First-principles data

When Na4Pt3 (P6/mmm) is calculated with r2SCAN, the EFG V_zz (Pt) is -18.2 ×10²¹ V/m² and the EFG asymmetry parameter η at the Pt site is 0.15.

When the Mössbauer hyperfine parameters of 121Sb in Na3NpSb2Te6 (C2/m) is calculated with r²SCAN+rVV10, the Sb isomer shift δ (vs. InSb) is -7.19 mm/s, the signed quadrupole coupling constant (QCC) of Sb is 0.81 mm/s, the EFG V_zz (Sb) is -1.84 ×10²¹ V/m² and the EFG asymmetry parameter η at the Sb site is 0.15.

When SiC(110) (F-43m)/Cu2O(110) (Pn-3m) is calculated with r²SCAN+rVV10, the W_sep is 2.63 J/m2 and the interfacial dipole shift is 1.01 eV.

We ran r²SCAN + spin-orbit coupling on YSc3S6 (P21/m) (remark: The undoped crystal's own electrons and holes change the coefficient by 10 μV/K or more up to 10¹⁸ per cm³ at 900 K, and the second set's often at heavier doping and lower temperature too. Those values hang on the gap, and on giving electrons and holes the same relaxation time. r2SCAN usually makes a gap too narrow. HSE06 gives these bands a gap of 1.55 eV) and found that its Seebeck coefficient S of the undoped material at 600 K along the principal axis of lowest conductivity is 41 μV K⁻¹.

We ran r²SCAN+rVV10 on Sr6Bi2P (P21/c) and found that its magnetic moment is 0.00 Bohr magnetons per atom.

When the Mössbauer hyperfine parameters of 193Ir in La5Ir4Sn10 (P4/mbm) is calculated with r2SCAN, the QS(Ir) is 1.44 mm/s, the EFG V_zz (Ir) is 8.20 ×10²¹ V/m² and the EFG asymmetry parameter η at the Ir site is 0.94.

We ran r2SCAN on HgS2O7 (P21/c) and found that its EFG V_zz (Hg) is -7.64 ×10²¹ V/m², its EFG asymmetry parameter η at the Hg site is 0.31, its magnitude of the Hg quadrupole coupling constant is 71.5 MHz and its highest NQR transition frequency for Hg is 36.3 MHz.

We ran r2SCAN on MnIrAl2 (I4/mmm) and found that its EFG V_zz (Ir) is 17.3 ×10²¹ V/m² and its EFG asymmetry parameter η at the Ir site is 0.00.